Formula  Symmetry  System  Theory  Remark  Electron affinity χ [eV]
Ca2CrNbO6 (010) surface  P2_1/c  11.0 Å slab  r2SCAN+rVV10  not the ground state  3.37